First-principles data

Ta₂VSiC₄ in P3m1, #156 by HSE06 → formation energy -0.02 eV/atom
Ba5Si in P4/mmm by HSE06 (remark: doubtful: it includes the strain energy of another functional's geometry) → formation energy -0.06 eV/atom
BaMg₂Cu₃ in P4/mmm, #123 by PET-OMat-S (machine-learned potential) → formation energy 0.04 eV/atom
BaFe₂Si in P6₃/mmc, #194 by PBEsol → formation energy -0.14 eV/atom
Ni₅Ag₃In₄ in P3m1, #156 by r²SCAN → formation energy 0.04 eV/atom
Ca₄AgSnN₂ in Amm2, #38 by PET-OMAD-S (machine-learned potential) → formation energy -0.76 eV/atom
MoCo₂PtSi₅ in Cm, #8 by PBEsol → formation energy -0.49 eV/atom
Zr₁₀CrW in P-1, #2 by r²SCAN → formation energy 0.13 eV/atom